PBEsol predicts that a neutral Sb-site vacancy in AsB3PSb (Cm) (36-site supercell) (remark: doubtful: the moment doesn't fit the electron count, so bands are partly filled on this k-mesh) has a total magnetization of the cell of 0.824 μ_B and a maximum local spin moment of 0.222 μ_B. r²SCAN gives Ag on the Hg site in HgMgO2 (R-3m) (1/13 substitution) a total magnetization of the cell of 1 μ_B and a maximum local spin moment of 0.233 μ_B. vdW-DF2 gives Sb substituting for Ca in Ca2Ta2O7 (Fd-3m) (1 in 8) a total magnetization of the cell of 0.996 μ_B and a maximum local spin moment of 0.134 μ_B. LDA gives Sn substituting for In in InAl3P4 (P-4m2) (1 in 4) (remark: doubtful) a total magnetization of the cell of 0.000 μ_B and a maximum local spin moment of 0.000 μ_B.